rVV10 gives 2H-WTe2 in P63/mmc (+2.4% biaxial strain in the (0001) plane, other dimensions held) a theoretical direct band gap of 0.726 eV.
DFT-PBEsol predicts that the Rh-Ir-Al compound RhIr₂Al₃ in P4/mmm, No. 123 has an elastic modulus C33 of 364.5 GPa, an elastic modulus C44 of 131.3 GPa, a directionally averaged bare plasma frequency of 4.242 eV, a Drude plasma frequency for light polarized in the basal plane of 4.261 eV, a c-axis Drude plasma frequency of 4.203 eV and a ⟨ρλ⟩ (orientational average) of 21.73 10⁻¹⁶ Ω m².